Simulation summary

[r2SCAN] O5PaRb4 [No. 79]: avg. Bader vol. (Rb) = 26.3 Å^3, avg. Bader vol. (Pa) = 17.7 Å^3, avg. Bader vol. (O) = 18.0 Å^3
[r2SCAN+rVV10] Ge3STe4Y8 [No. 166]: avg. Bader vol. (Y) = 16.5 Å^3, avg. Bader vol. (Ge) = 35.1 Å^3, avg. Bader vol. (Te) = 40.1 Å^3, avg. Bader vol. (S) = 30.1 Å^3
[r2SCAN] Ta3NbRu2 [Cmmm]: avg. Bader vol. (Ta) = 14.8 Å^3, avg. Bader vol. (Nb) = 15.5 Å^3, avg. Bader vol. (Ru) = 19.0 Å^3
[r2SCAN] AcBeBrF4 [C2/m]: conduction-band density-of-states effective mass = 0.49 m₀, effective density of states in the conduction band at 300 K = 8.5e+18 cm^-3, splitting between the lowest and second-lowest conduction bands = 1.12 eV, hole mass = 1.4 m₀, valence-band density-of-states effective mass = 7.6 m₀, effective density of states in the valence band at 300 K = 5.3e+20 cm^-3
[r2SCAN+rVV10] MgS6Ti3 [No. 164]: optical dielectric constant (real part, 633 nm) = 9.8, optical dielectric constant (imaginary part, 633 nm) = 5.2
[r2SCAN] AuCuNNi2 [No. 123]: formation energy per atom = 0.0 eV/atom
[r2SCAN] Ge2Pt [No. 58]: electric field gradient V_zz at Ge = 9.90 ×10²¹ V/m², asymmetry parameter η of the Ge EFG tensor = 0.67, Ge quadrupolar coupling constant C_Q (absolute value) = 46.9 MHz, highest Ge NQR frequency = 7.53 MHz
[r2SCAN+rVV10] Ba3LiS6U [No. 167]: electric field gradient V_zz at Li = -0.053 ×10²¹ V/m², asymmetry parameter η of the Li EFG tensor = 0.00, Li quadrupolar coupling constant C_Q (absolute value) = 0.051 MHz, highest Li NQR frequency = 0.026 MHz, electric field gradient V_zz at Ba = 5.86 ×10²¹ V/m², asymmetry parameter η of the Ba EFG tensor = 0.89
[r2SCAN+rVV10] CuIn2Se3S [P1]: elastic stiffness constant C11 = 49.3 GPa, elastic stiffness constant C12 = 36.8 GPa, elastic stiffness constant C13 = 32.7 GPa, elastic stiffness constant C22 = 50.5 GPa, elastic stiffness constant C23 = 33.5 GPa, elastic stiffness constant C33 = 50.8 GPa
[r2SCAN] Sc2WRu5Si2 [P4/mbm]: nearest-neighbour bond length d(Ru–Si) = 2.35 Å, nearest-neighbour bond length d(W–Ru) = 2.63 Å, nearest-neighbour bond length d(Sc–Si) = 2.78 Å
[r2SCAN] CaMgAg [Cmcm]: hyperbolic bandwidth = 0.00 eV, average interband contribution to Im(ε) in the 800–2500 nm range = 34
[r2SCAN] Ag4Ca5 [No. 14]: mean atoms-in-molecules (AIM) charge on Ca = 1.32 e, mean atoms-in-molecules (AIM) charge on Ag = -1.66 e
[r2SCAN] B6Ni20Sn3 [No. 225]: D(E_F) = 0.65 per eV per atom
[HSE06] Ca3Mn2O12V3 [No. 230]: calculated energy gap for one spin direction = 5.51 eV
[HSE06] CsRbNaBi [P63mc]: calculated band gap E_g = 0.5 eV
[r2SCAN] Ce3Li3PaS8 [No. 166]: energy above the convex hull = 59 meV atom⁻¹, cohesive energy = 5.13 eV/atom, D_calc = 4.26 g/cm³, formation enthalpy with spin-orbit coupling = -2.014 eV/atom